Task: estimate the r2SCAN+rVV10 result for an unsupported (-201) thin film of β-phase (C2/m) Ga2O3 with a thickness of 6 cation layers (indexed on a 12.2 × 3.0 × 5.8 Å cell, 2×1 cell, with 2 H2O taken up on each face per 45 Å² cell) (remark: not checked against measurements; sensitive to the arrangement of H).
Answer: magnitude of the difference between its faces' vacuum levels 0.01 eV and change in ionisation energy from the bare film (from the bulk band edge, mean of both faces) -0.32 eV

Q: What does scalar-relativistic Hartree-Fock give for the isolated neutral Pd–Ir diatomic system (lowest electronic state found, relative to the separate atoms) (remark: not checked against measurements; lacks spin-orbit coupling, which matters here)?
A: The interaction energy (1.8 Å apart) is 6.979 eV, the interaction energy (2 Å apart) is 2.639 eV and the interaction energy (2.2 Å apart) is 0.623 eV.

Q: What does r2SCAN give for a Ga atom (bonded to 4 O; 3.89 Å from the defect) at an O vacancy holding one H (charge +1; as H on metal; the missing O was bonded to 1 In, 1 Ga and 1 Zn; nearest metals Ga at 1.8 Å, Zn at 1.9 Å, In at 2.2 Å, Zn at 3.2 Å and Ga at 3.2 Å) in non-crystalline InGaZnO4 formed by cooling at 270 kelvin per picosecond (remark: not checked against measurements; a learned potential made the glass; without the cell's charged background, about 0.2 eV higher per unit of positive charge; with the core hole its sign may differ)?
A: The initial-state Ga 1s binding-energy shift (relative to its element's mean in the defect-free film) is -0.09 eV and the initial-state Ga 1s binding-energy shift (relative to the same atom without the defect) is 0.07 eV.

Task: estimate the r2SCAN result for H interstitial in an amorphous In-Ga mixed oxide (In:Ga = 1:2 by moles of metal) (charge -1, as a hydroxyl whose O is bonded to Ga at 1.88 Å, In at 2.21 Å, with the next O 2.26 Å from H) (remark: a learned potential made the glass; this method's wavenumbers just missed their lab check).
Answer: harmonic O-H stretch wavenumber 3562 cm-1, O-H bond length 0.975 Å and Bader charge of H 0.60 e

Q: What does r2SCAN+rVV10//rev-vdW-DF2 give for the reaction (Cp)* → cyclo[CCHCHCHCH]* + H* on Si-terminated CoSi2(111) precovered with 16.1 Si per nm² (1.12 nm² cell) (remark: not checked against measurements)?
A: The reaction energy (each species adsorbed separately) is 0.37 eV.

Q: What does HSE06 give for interstitial Ti in wurtzite GaN in P63mc (net spin 0 μB at charge +4 and 1 μB at charge +3) (remark: an unsure charge correction)?
A: The transition level above valence band (+4/+3) is 0.70 eV and the transition level below conduction band (+4/+3) is 2.52 eV.

Q: What does B3LYP-D4/C-PCM give for the third transition state in the aqueous cleavage of the Si-N bond of Si(NH2)2-NH in the ring Si(NH2)2NH(SiH2NH) (a cluster model of silicon nitride) by HF (3 further explicit waters, etchant at 1 mol/L, associative path; at this point: Si-N breaks and H transfer)?
A: The Si-N distance (bond to the leaving group) is 2.152 Å and the magnitude of the imaginary frequency is 472 cm-1.

Q: What does r2SCAN+rVV10 give for H-terminated Si(111) (one H per top Si atom) with 5.2 H per nm² replaced by I (1.15 nm² cell)?
A: The mean Bader charge (added I bonded to 1 Si) is -0.52 e and the mean I-Si bond length (added I bonded to 1 Si) is 2.463 Å.

Q: What does HSE06 on r2SCAN geometries give for an H atom (neighbours In at 1.96 Å (which has 5 O), In at 1.99 Å (5 O); nearest O at 2.81 and 2.82 Å) at an O vacancy holding two H (charge +2; as one H on metal and a hydroxyl; the missing O was bonded to 2 In and 1 Zn; nearest metals In at 2.0 Å, In at 2.1 Å, Zn at 2.3 Å, In at 3.2 Å and Zn at 3.3 Å) in amorphous multicomponent oxide with In, Ga and Zn cations in a mole ratio of 5:1:3 (remark: such values missed their lab check, which had only other elements; a learned potential made the glass)?
A: The quadrupole coupling C_Q of ²H is 0.048 MHz and the field-gradient asymmetry η is 0.27.

Q: What does CCSD(T)//PBE0-D3(BJ) give for the gas-phase reaction Ca(OiPr)2 → CaH(OiPr) + Me2CO (remark: not checked against measurements)?
A: The reaction enthalpy at 298 K is 217.0 kJ/mol.

Task: estimate the ωB97M-V/SMD//B3LYP-D4 result for Si-O bond breaking by acid hydrolysis (H3O⁺, aqueous) in the Si(OH)3-OSiH3 cluster model of SiO2 (3 further explicit waters, etchant at 1 mol/L, associative path) (remark: this method missed its lab check; probably too high, as the hydronium must stay beside the bond).
Answer: Gibbs energy of the reactant complex relative to the separated reactants (25 °C) 27.3 kJ/mol, Gibbs energy of the first transition state relative to the separated reactants (Si-O forms and H transfer, 25 °C) 83.7 kJ/mol, Gibbs energy of the intermediate relative to the separated reactants (adduct, 25 °C) 81.9 kJ/mol, Gibbs energy of the second transition state relative to the separated reactants (Si-O breaks and H transfer, 25 °C) 85.4 kJ/mol and Gibbs energy of the product complex relative to the separated reactants (25 °C) 48.1 kJ/mol

Q: What does ωB97M-V//ωB97X-D3(BJ) give for gaseous CH2FCH2 (name: 2-fluoroethyl radical)?
A: The change in the cation's energy on relaxing from the neutral's geometry (the cation is rearranged) is -1.55 eV and the change in the anion's energy on relaxing from the neutral's geometry (the anion is in loosely held pieces) is -1.68 eV.

Task: estimate the PBEsol ΔSCF on r2SCAN+rVV10 geometries result for a C atom (bonded to 3 H and Si; one of 3 alike) of intact adsorbed SiMe3(OMe) on surface of dried amorphous SiO2, with exposed Si atoms under strain and 1.4 free OH per square nanometre (coverage 0.69 per nm²) (remark: not checked against measurements; one small patch, and a learned potential made the glass; the surface is metastable, as it has a lower form).
Answer: core-level C 1s binding-energy shift (relative to C bonded to 3 H and Si in gaseous SiMe3(OMe)) 0.83 eV

Task: estimate the CCSD(T)//ωB97X-D3(BJ) result for the gas-phase dissociative electron attachment e⁻ + ZrEtCl3 → ZrEtCl2 + Cl⁻ (remark: not checked against measurements).
Answer: thermochemical threshold energy at 0 K 1.57 eV

Q: What does r2SCAN+rVV10 on r2SCAN geometries give for an additional Pb atom in F-doped silica glass (SiOF) with 7% F (charge +1, Fermi level at mid-gap, mean over cells' lowest sites) (remark: not checked against measurements; the glass is a bond-switching model)?
A: The solution energy (against bulk Pb) is 1.38 eV and the solution energy (against a free Pb atom) is -1.72 eV.

Task: estimate the B2GP-PLYP-D3(BJ)//ωB97X-D3(BJ) result for the gas-phase dissociation WCl4 → WCl3 + Cl (remark: not checked against measurements).
Answer: bond dissociation energy at 0 K 3.91 eV

Q: What does rev-vdW-DF2 give for an antiparallel-stacked HfS2 bilayer (interlayer sliding, AbC AcB → AbC BaC) (under a vertical pressure of 4 GPa, sites lettered from the bottom, anions in capitals) (remark: the same calculation in r2SCAN+rVV10 missed its lab check; sensitive to the choice of valence shells)?
A: The width of a shear domain wall (Frenkel-Kontorova model) is 2.84 nm.

Q: What does r2SCAN give for an interstitial Li atom in amorphous hydrogenated silicon carbonitride, a-SiCN:H, containing 21 at.% H (charge +1, mean over cells) (remark: the glass is a bond-switching model)?
A: The Bader charge of Li (at the transition state of migration) is 0.89 e, the net spin moment (at the transition state of migration) is 0 μB, the distance from Li to its nearest atom (at the transition state of migration) is 1.75 Å and the strain energy of the glass (at the transition state of migration) is 0.12 eV.

Q: What does PBE0-D3(BJ)//ωB97X-D3(BJ) give for electron ionization of gaseous ReO2(OH) with neutral loss of ReO2 to leave OH⁺ and 2 free electrons (remark: not checked against measurements)?
A: The thermochemical threshold energy at 0 K is 18.01 eV.

Task: estimate the RPBE//rev-vdW-DF2 result for the adsorbed acetylacetonato complex MoO(acac) on Mo(111) (acac: acetylacetonate) (remark: the same calculation in rev-vdW-DF2 missed its lab check).
Answer: formation energy (against Mo(s), CH4(g), H2O(g) and H2(g)) 3.85 eV

Task: estimate the ωB97M-V//r2SCAN+rVV10 result for Hf(NMe2)4 adsorbed on hydroxylated hexagonal La2O3(0001), with 10.0 OH per nm² (coverage 0.83 per nm², intact) (remark: not checked against measurements; one of several forms of this termination; the surface is metastable, as it has a lower form).
Answer: adsorption energy (negative if bound) -2.21 eV

Q: What does transition-state theory on rev-vdW-DF2//r2SCAN+rVV10 give for the reaction [C4H11O3P]* + Mo(PhEt)2 → [C4H11O3P]Mo(PhEt)* + PhEt (Mo(PhEt)2 = bis(ethylbenzene)molybdenum) at a full inhibitor layer of butylphosphonic acid (bound by BuPO3H2 → PC4H10O3* + ½ H2; 5.4 per nm²) on bare W(110) slab (1.48 nm² cell, gas at 10 Pa) (remark: not checked against measurements; from a constrained structure, not a true saddle; with estimated vibrations)?
A: The Arrhenius activation energy of the reaction from the adsorbed state (250 °C) is 6.81 eV, the log10 of the rate constant of the reaction from the adsorbed state in s⁻¹ (250 °C) is -53.9 and the log10 of the reaction probability per collision (250 °C) is -68.0.

Q: What does RPBE//rev-vdW-DF2 give for the reaction SiCl2I* → SiClI* + Cl* on Si-terminated PtSi(011) (axes b < a < c) (remark: not checked against measurements)?
A: The reaction energy (each species adsorbed separately) is -0.20 eV.

Task: estimate the rev-vdW-DF2//r2SCAN+rVV10 result for the etch step (*N)2(*NH)SiCl + HF(g) + NH3(g) → (*N)2(*NH)SiF + HCl(g) + NH3(g) (HF replacing Cl, with NH3 as the proton's relay) on β-Si3N4(0001) with 6.0 Cl and 6.0 NH per nm² (1.50 nm² cell) (remark: r2SCAN+rVV10 missed its lab check on barriers; a higher saddle may lie on the way; the saddle covers only a later part of the step).
Answer: activation barrier (from the adsorbed state) 0.88 eV, transition-state energy (relative to the separated reactants) -0.05 eV and overall barrier (largest rise from any state to a later one, desorption included) 0.92 eV

Task: estimate the PBEsol (partly with r2SCAN force constants) + T-matrix and Boltzmann transport result for a Sn_Al center in alpha-Al2O3 in R-3c (charge +1, no free-carrier scattering, 1e20 defects/cm³, averaged over directions) (remark: the same calculation in r2SCAN missed its lab check on dopants that give free carriers; the defect's scattering is probably a little low).
Answer: lattice thermal conductivity at 300 K (with only the defect's force-constant change) 33.9 W/(m K)

Q: What does rev-vdW-DF2 give for the V_S vacancy in freestanding 1L-MoS2 (2H phase) at biaxial strain ε = +2% (tensile) (remark: not checked against measurements)?
A: The formation energy when neutral (from α-S) is 3.09 eV, the formation energy when neutral (Mo-rich) is 1.77 eV and the formation energy when neutral (S-rich) is 3.09 eV.

Task: estimate the HSE06 on r2SCAN+rVV10 geometries result for AlN, layered hexagonal, buckling suppressed by constraint, cation-site dopants Mg (8.33%) and Si (8.33%) (stress-free, one quasi-random Al40Mg4Si4N48 cell) (remark: this method missed its lab check).
Answer: calculated band gap (counting any defect levels) 4.46 eV

Task: estimate the HSE06 ΔSCF on r2SCAN geometries result for the (Si_Y–O_i) defect complex in bixbyite Y2O3 (charge -1, on the Y site with 6 O at 2.25 to 2.33 Å, atom: O with 1 Si at 1.63 Å and 3 Y at 2.28 to 2.30 Å, part of the defect) (remark: such values missed their lab check).
Answer: core-level O 1s binding-energy shift (relative to the perfect crystal) 0.64 eV

Task: estimate the rev-vdW-DF2 result for the surface reaction SiH4_ads + Cl_ads → SiH3_ads + HCl_ads on Si-terminated tetragonal WSi2(112).
Answer: Si-H distance in the transition state (breaking bond) 1.80 Å, H-Cl distance in the transition state (forming bond) 1.72 Å, magnitude of the transition state's imaginary frequency (rigid slab) 782 cm-1, net Bader charge on the adsorbate in the transition state -0.39 e and zero-point correction to the forward barrier -0.09 eV

Task: estimate the r2SCAN result for an In atom (bonded to 6 O at 2.09 to 2.35 Å) in amorphous In-Zn mixed oxide with a molar In-to-Zn ratio of 1:1 (defect-free, quenched sample 1) (remark: such values missed their lab check, which had only other elements; a learned potential made the glass).
Answer: quadrupole coupling C_Q of ¹¹⁵In -139 MHz and field-gradient asymmetry η 0.47

Task: estimate the optB88-vdW//r2SCAN+rVV10 result for the reaction O-H* + HfCl4 → O-HfCl3* + HCl on OH-functionalized 4H-SiC(0001) with one group on each top-layer Si atom (0.98 nm² cell) (remark: r2SCAN+rVV10 missed its lab check on barriers; an unconfirmed saddle; on the hexagonally stacked one of this polytype's two terraces).
Answer: activation barrier (from the adsorbed state) 0.26 eV and transition-state energy (relative to the separated reactants) -0.80 eV

Task: estimate the HSE06 result for Co on Hf's site in monoclinic HfO2 in P21/c (net spin 3 μB at charge +2 and 2 μB at charge +1, in a metastable form at charge +2) (remark: the same atoms are lower as another defect; the spin is unsure; the host itself traps this carrier about as well).
Answer: transition level above valence band (+2/+1) 0.16 eV and transition level below conduction band (+2/+1) 5.56 eV